Computed values

## C6H2Br2N2O (P212121), at 4 GPa
rVV10 results
remark: doubtful
harmonic average of the effective mass of holes over crystal directions: 4.631 m0